Compound  Space group  Case  Theory  Remark  Result
α-cristobalite SiO₂(101) surface with 4.9 single silanol groups per nm²  -  band of the O-H stretch of hydrogen-bonded OH bonded to Hf (one mode per cell) at the reacting site after the step O-Hf(C5H5)2Cl* + H2O → O-Hf(C5H5)2(OH)* + HCl (earlier: HfCp2Cl2 binds at O-H and loses Cl as HCl), cell area 1.6 nm²  r2SCAN+rVV10  such values missed their lab check in r2SCAN+rVV10; the product may have lower forms  harmonic wavenumber 3705 cm-1; harmonic wavenumber with D in place of H 2697 cm-1
HfO2  Pca21  Sr on Hf's site next to Ta on Hf's site, charge -2, spin 1/2, about C1 symmetry  hybrid DFT (HSE06)  the electron may be partly the host's own  net spin on all the Hf atoms 0.06 electrons; net spin on all the O atoms 0.23 electrons; net spin on all the Sr atoms 0.00 electrons; net spin on all the Ta atoms 0.71 electrons
NH-terminated TiN(111) with NH at every N site of the next layer  -  reaction N-H* + ZrCp(NMe2)3 → N-Zr(C5H5)(NMe2)2* + HNMe2 (first ligand exchange), 0.93 nm² surface cell  r2SCAN+rVV10  not checked against measurements  adsorption energy before reaction (negative if bound) -0.96 eV; reaction energy (from the separated reactants to the separated products) -0.57 eV; reaction energy (from the separated reactants to the adsorbed products, before desorption) 0.38 eV
bare (111)-oriented aluminum surface  -  C atom (in C2H5; bonded to 3 H and C; one of 2 alike) of the adsorbed product of the step ZnEt* → Zn* + Et* (earlier: ZnEt2 dissociates at its bond to Et), adsorbed at a surface density of 0.91 × 10¹⁴ per cm²  r2SCAN on r2SCAN+rVV10 geometries  the product may have lower forms  Bader charge of C (ground state) 0.01 e; Bader charge of C (with the core hole, counting its charge) -1.11 e; adsorbate's gain of Bader electrons with the core hole (which overstates the charge transfer) 0.39; range of the initial-state C 1s shifts over the like atoms (highest less lowest) 0.06 eV
dissociation of adsorbed RuOF₄ into adsorbed RuOF₃ and F on Si-precovered Ru(0001) (11.8 Si atoms per nm²)  -  surface cell area 1.02 nm²  r2SCAN+rVV10//rev-vdW-DF2  the same calculation in rev-vdW-DF2 missed its lab check on clean surfaces' barriers; the surface itself rearranges; an adsorbed state may be short-lived; it may split as it lands; the layer has a lower arrangement that the search missed; further bonds break past the saddle  activation barrier from the adsorbed reactant 0.09 eV
an O vacancy near the interface of monoclinic ZrO2(001) on amorphous SiO2  -  3.5 Å into the amorphous SiO2 from interface 2, at a site bonded to 2 Si  DFT (r2SCAN)  one site in one model; shallow levels aren't counted; a nearby site is lower; a lower state of another sort isn't counted; includes a wider rearrangement of the stack  stable charge with the Fermi level at the VBM of monoclinic ZrO2 2 e; stable charge with the Fermi level at the CBM of monoclinic ZrO2 0.00 e
β-Si₃N₄(0001) with 6.0 NH₂/nm² and 6.0 NH/nm²  -  band of the antisymmetric N-H stretch of NH2 bonded to Hf (the higher in wavenumber of 2 such; one mode per cell) at the reacting site before the step N-HfCl(NH2)2* + NH3 → N-Hf(NH2)3* + HCl (earlier: HfCl4 binds at N-H and loses Cl as HCl, then NH3 replaces the grafted group's Cl with NH2, releasing HCl (twice)), cell area 1.5 nm²  rev-vdW-DF2  not checked against measurements  infrared intensity (per cell, field normal to the surface) 0.7 km/mol
amorphous In-Ga-Zn oxide (In:Ga:Zn = 2:1:2)  -  Ga atom (neighbours O at 1.81, 1.83 and 1.91 Å; H at 1.52 Å; nearest metal In at 3.01 Å; 1.52 Å from the defect) at an O vacancy with one H 3.5 Å away (charge -1; as H on metal; the missing O was bonded to 1 In, 1 Ga and 1 Zn; the metals nearest to the vacant site are Zn at 1.7 Å, In at 1.9 Å, In at 2.4 Å, Zn at 3.3 Å and In at 3.4 Å)  r2SCAN ΔSCF  not checked against measurements; a learned potential made the glass; it may ionize in a larger cell; metals trap two of the electrons, and in HSE06 such forms are almost never as stable as charge +1; without the cell's charged background, about 0.2 eV higher per unit of positive charge  core-level Ga 2p binding-energy shift (relative to its element's mean in the defect-free film) 0.10 eV
NH₃-aided aqueous reaction of water with the SiGe model cluster Si(GeH₃)₃-GeH₃ that breaks the Si–Ge bond  -  with 3 extra explicit water molecules and 1 M etchant, via an associative route  ωB97M-V/SMD//B3LYP-D4  this method missed its lab check; ωB97M-V's barriers for Ge and SiGe are far above those from measured etch rates  gas-phase electronic part of the Gibbs energy barrier at 25 °C 67.9 kJ/mol; continuum solvation part of the Gibbs energy barrier at 25 °C -37.9 kJ/mol; zero-point part of the Gibbs energy barrier at 25 °C 4.8 kJ/mol; thermal enthalpy part of the Gibbs energy barrier at 25 °C -0.1 kJ/mol; entropic (-TΔS) part of the Gibbs energy barrier at 25 °C 56.1 kJ/mol
Si (silicon)  -  platinum–gallium defect pair (Pt_Si–Ga_Si), charge 0, spin 1/2, about Cs symmetry, nucleus: Si with 4 Si at 2.35 to 2.36 Å, 5.88 Å from the atom with the most spin, mean of 2 alike  hybrid DFT (HSE06)  the isotropic part lacks core polarization  principal ²⁹Si hyperfine value (smallest in size) -16.5 MHz; principal ²⁹Si hyperfine value (middle in size) -17.0 MHz; principal ²⁹Si hyperfine value (largest in size) -28.5 MHz
cluster of 2 magnesium atoms on a bare (101̄0)-oriented wurtzite ZnO substrate  -  most favorable lying-down configuration  r2SCAN+rVV10  -  shortest Mg-Mg distance within the cluster 3.39 Å; shortest distance to a surface O atom 1.99 Å; net Hirshfeld spin moment on the cluster 0.0 μB; adhesion energy against the free cluster frozen in this shape (positive if bound) 4.12 eV
bare (111)-oriented copper surface  -  C atom (bonded to 2 H and C, and to 3 Cu of the surface) of intact adsorbed C2H5, adsorbed at a surface density of 1.14 × 10¹⁴ per cm²  PBEsol ΔSCF on r2SCAN+rVV10 geometries  not checked against measurements  core-level C 1s binding-energy shift (relative to C bonded to 4 H in gaseous CH4, after adding the adsorbate-free surface's work function) -2.07 eV
wurtzite ZnO with Li on 4.17% of the cation sites and compensating vacancies on 2.08% of the O sites  -  stress-free, one quasi-random Zn46Li2O47 cell  hybrid DFT (HSE06)  not checked against measurements  electromechanical coupling kt² 7.5 %
HfC (hafnium monocarbide)  Fm3̄m  vacancy-mediated migration of indium, replacing hafnium, with a hafnium-site vacancy as its partner  optB86b-vdW on r2SCAN geometries  not checked against measurements; a lower resting form isn't counted  solute-vacancy binding energy (positive if they attract) 1.84 eV
BN  F-43m  Ti on B's site, net spin 1 μB at charge 0 and 2 μB at charge -1  DD-r2SCAN  -  mass-weighted displacement ΔQ between the charge states (0/-1) 0.48 amu^½ Å; largest displacement of an atom between the charge states (0/-1) 0.05 Å
HI(ads) on (Al,Ni)-terminated NiAl(110) with I preadsorbed at 7.5 nm⁻²  -  surface cell area 0.94 nm²  rev-vdW-DF2  -  I-H bond length within the adsorbate 1.67 Å
antipolar orthorhombic (Pbca) HfO2 with N on 3.12% of the anion sites and compensating vacancies on 1.56% of the O sites  -  clamped to the polar phase's (001) plane at -2% biaxial strain, in its own lowest orientation, Hf32O61N2 cell  HSE06 on r2SCAN+rVV10 geometries  not checked against measurements  highest filled level relative to the polar Pca21 film's (aligned at the anions) 0.08 eV; lowest empty level relative to the polar Pca21 film's (aligned at the anions) -0.06 eV
the aqueous cleavage of the Ge-O bond of Ge(GeH3)2(OH)-OGeH3 (a cluster model of germanium's native oxide) by HF2⁻  -  3 further explicit waters, etchant at 1 mol/L, associative path  ωB97M-V/SMD//B3LYP-D4  this method missed its lab check; no saddle was found, so a constrained structure stands in for it; in ωB97M-V/SMD it lies below a neighboring minimum, so is no barrier from that side  Gibbs energy of the second transition state relative to the separated reactants (Ge-O breaks, 25 °C) 29.1 kJ/mol
hydroxylated α-Al₂O₃(0001) (15.3 bridging OH/nm²)  -  band of the Hf-O stretch of O bonded to two Al and Hf (mixed with the Al-O stretch of O bonded to two Al and Hf; one mode per cell) at the reacting site after the step O-H* + HfI4 → O-HfI3* + HI, cell area 1.4 nm²  rev-vdW-DF2  such values missed their lab check in r2SCAN+rVV10; the product may have lower forms  harmonic wavenumber 748 cm-1
near-interface C dangling bond (C_3 back-bonds) at SiO₂/diamond(111)  -  0.9 Å into the diamond from interface 1  hybrid DFT (HSE06)  one site in one model; this method missed its lab check  isotropic C-13 hyperfine coupling of the atom with the most spin (charge state 0) 223.6 MHz
gas-phase ligand exchange Cu(acac)2 + Al(CH3)3 → Cu(acac)(CH3) + Al(acac)(CH3)2  -  acac: acetylacetonate  ωB97X-D3(BJ)  -  Cu-C distance (new bond in the first product) 1.92 Å; Cu-C Mayer bond order (new bond in the first product) 1.05; Hirshfeld charge on the Cu in the first product 0.59 e; Al-O distance (new bond in the second product) 1.85 Å; Al-O Mayer bond order (new bond in the second product) 1.34; Hirshfeld charge on the Al in the second product 0.50 e
amorphous mixed oxide of indium, gallium and zinc in the atomic proportions 1:1:4  -  O atom (of a hydroxyl; neighbours Zn at 1.97 Å (which has 5 O), Zn at 2.07 Å (5 O), Zn at 2.09 Å (5 O); H at 0.970 Å; 0.97 Å from the defect) at interstitial H (charge +1; as a hydroxyl; nearest metals Zn at 2.4 Å, Zn at 2.4 Å, Zn at 2.5 Å, Zn at 2.7 Å and In at 2.7 Å)  r2SCAN with a full core hole  such values missed their lab check; a learned potential made the glass  shift of the onset of the O K-edge absorption (relative to the same atom without the defect) 1.75 eV; shift of the centroid of the O K-edge absorption (relative to the same atom without the defect) 0.70 eV
H₂O* → OH* + H* on Mo(321) already carrying 3.0 × 10¹⁴ (CH₃)₃CN/cm²  -  surface cell area 1.67 nm²  rev-vdW-DF2  the layer has a lower arrangement that the search missed; counts from the reactant's rearranged layer; the top may be too high, as its layer is in a higher form than the reactant's; the search may have missed a lower arrangement of the layer  O-H distance in the transition state (breaking bond) 1.25 Å; magnitude of the transition state's imaginary frequency (rigid slab) 1381 cm-1; net Bader charge on the adsorbate in the transition state -0.40 e; zero-point correction to the forward barrier -0.19 eV
monoclinic zirconium oxide  P2₁/c  titanium–germanium defect pair (Ti_Zr–Ge_Zr), charge -2, atom: Ge with 3 O at 1.92 to 2.02 Å, part of the defect  PBEsol ΔSCF on r2SCAN geometries  such values missed their lab check  core-level Ge 2p binding-energy shift (relative to Ge on Zr's site at charge 0) -1.85 eV